revTPSS gives HfO2 in Pca21 an energy relative to the P21/c structure of 18.27 meV/atom.